Simulation summary

Crystal  Symmetry  Case  Functional  Remark  Result
orthorhombic Sn4 Sr1 (110)  Cmcm, orthorhombic  film 18.3 angstroms in thickness  PBEsol  -  surface formation energy 0.57 J/m²
trigonal Pt2 S6 V1  P3̄m1, trigonal  antimony-for-vanadium substitution, substituted fraction x = 1/4  r2SCAN  doubtful: it includes the strain energy of another functional's geometry  substitution energy E_sub 1.91 eV
orthorhombic Ga2 N4 Sn1 Zn1  Pmm2, orthorhombic  -  MACE-MPA-0 (machine-learned potential)  -  formation enthalpy -0.23 eV per atom
cubic Ag4 Bi1 Sb1  F4̄3m, cubic  tin-for-bismuth substitution, substituted fraction x = 1/4  PBEsol  doubtful  D(E) averaged from about 0.4 eV below to about 0.4 eV above EF 0.354 states/eV per atom
Ruddlesden-Popper Ba₂ZrO₄  -  hafnium-for-barium substitution, substituted fraction x = 1/10  PBEsol  -  substitution energy E_sub 2.70 eV
Co3Ga  Fm-3m  Ni substituting for Co (next to 8 Co), 1 in 24  r2SCAN  -  substitution energy E_sub 0.02 eV
orthorhombic O3 Sr2 Zn1  Immm, orthorhombic  -  mBEEF  -  volume 15.3 Å^3/atom
LaFAt2  R3m  -  DD-r²SCANH  -  theoretical largest spacing between adjacent energy levels near the Fermi level 3.756 eV; theoretical ε(lowest unoccupied) − ε(highest occupied) 3.756 eV
hexagonal N2 Si1 Sn1 Ti4  P6̄m2, hexagonal  oxygen-for-nitrogen substitution, substituted fraction x = 1/8  HISS  -  D(E) averaged from about 0.4 eV below to about 0.4 eV above EF 0.424 states/eV per atom
cubic Fe1 In1 Rh2  Fm3̄m, cubic  -  vdW-DF-cx  -  magnetization M 1.06 μ_B/atom
D022 VAl3  I4/mmm  -  MN12-SX  -  D(E) averaged from about 0.4 eV below to about 0.4 eV above EF 0.187 states/eV per atom
hexagonal In1 Ti2 (112̄0)  P6₃/mmc, hexagonal  film 4.7 angstroms in thickness  HSE06  -  theoretical E_gap 0.00 eV
Ca3Pd2Au  P4/mmm  (110) surface, 7.4 Å film  PBEsol  -  work function φ 3.20 eV
monoclinic C5 Hf1 Ti4 (110)  C2/m, monoclinic  film 8.8 angstroms in thickness  HISS  doubtful: it includes the strain energy of another functional's geometry  surface formation energy 3.92 J/m²
monoclinic Bi1 Ir1 P1 (010)  P2₁/c, monoclinic  film 9.4 angstroms in thickness  PET-OMat-S (machine-learned potential)  -  surface formation energy 0.83 J/m²
In2GaP2As  Pm  neutral P vacancy (site 2 of 4), 24-atom cell  r2SCAN  -  average outward breathing displacement of the defect's nearest neighbours -0.036 Å; maximum displacement of a host atom from its unrelaxed position 0.479 Å
SnGeS2Se2  Cm  -  r²SCAN+D3(BJ)  -  formation enthalpy -0.35 eV per atom
Ni5Cu4  I4/mmm  -  BEEF-vdW  -  D(E) averaged from about 0.4 eV below to about 0.4 eV above EF 1.418 states/eV per atom
cubic K2 O3 Pb2  I2₁3, cubic  bismuth-for-lead substitution, substituted fraction x = 1/8  LDA  doubtful: it includes the strain energy of another functional's geometry  substitution energy E_sub 0.92 eV
trigonal Bi1 Cs1 Na2  P3̄m1, trigonal  neutral bismuth vacancy, 32 atoms per supercell  AM05  -  theoretical ε(lowest unoccupied) − ε(highest occupied) 0.000 eV
cubic cesium hexabromotungstate(IV)  Fm3̄m, cubic  (111)-oriented surface, film 6.1 angstroms in thickness  LDA+SOC  doubtful: it includes the strain energy of another functional's geometry  surface formation energy 0.13 J/m²
triclinic Fe1 Ge3  P1̄, triclinic  -  PBEsol  -  G_Hill 52.05 GPa; Hill Young's modulus EH 135.2 GPa; Poisson's ratio (Hill) 0.299; vL (polycrystal) 4.945 km/s; transverse wave speed cT in a polycrystalline solid 2.649 km/s; ΘD (elastic) 354.6 K
MgPt2Ga  P63/mmc  neutral C interstitial, 32-atom cell  r2SCAN  -  D(E) averaged from about 0.4 eV below to about 0.4 eV above EF 0.302 states/eV per atom
trigonal Ga1 In7 Se5 Te3  P3m1, trigonal  arsenic-for-selenium substitution (site 2 of 5), substituted fraction x = 1/15  HSE06+D3(BJ)  doubtful  net spin magnetisation per cell 0.500 Bohr magnetons; highest spin magnetic moment among all atomic sites 0.130 Bohr magnetons